Calculated properties

reaction POBr2(g) + e⁻ → PBr2⁺(g) + O(g) + 2e⁻ by B2GP-PLYP-D3(BJ)//ωB97X-D3(BJ) (remark: not checked against measurements) => thermochemical threshold at 0 K 13.19 eV
Mo at the (11-23)[1-100] symmetric tilt grain boundary in hcp Ru, substituting for Ru 1.7 Å from the boundary plane, one solute atom per 0.83 nm² by r2SCAN (remark: this method missed its lab check) => solute binding energy relative to a substitutional site in bulk Ru, negative if bound -0.20 eV